DFT results

| compound | system | method | remark | valence-band maximum relative to that of the wurtzite phase, aligned at the anions [eV] | lowest unoccupied level relative to that of the wurtzite phase, aligned at the anions [eV] |
|---|---|---|---|---|---|
| rock salt AlN with Ca on 25% of the cation sites and Ti on 25% of the cation sites | stress-free, one quasi-random Al24Ca12Ti12N48 cell | HSE06 on r2SCAN+rVV10 geometries | not checked against measurements | -0.01 | -0.32 |
| planar-constrained hexagonal h-Al0.67Sc0.33N with 12.5% of the cations replaced by Y | 0 GPa, Al26Sc16Y6N48 quasirandom supercell, single configuration | HSE06 on r2SCAN+rVV10 geometries | not checked against measurements | 1.22 | -0.75 |